Computed values

cubic Laves phase NbCo2, uniaxial strain ∥ [111]: -3.6% by r2SCAN-L (remark: doubtful: the average over energy may be far from the value at the Fermi level itself, and can even change the other way) → density of states within about 0.2 eV of the Fermi level 1.569 states/eV per atom
Nb4Mo3Ni2 (P-3m1) by MS-PBEl → density of states within about 0.2 eV of the Fermi level 1.092 states/eV per atom
ScNi2 (Fd-3m), at 5 GPa by LDA (VWN) → density of states within about 0.2 eV of the Fermi level 0.693 states/eV per atom
Fe5Ga (P4/mmm) by r2SCAN+rVV10 → density of states within about 0.2 eV of the Fermi level 0.620 states/eV per atom, spin polarisation near the Fermi level -46.63 %, largest spin moment on one atom 2.863 μB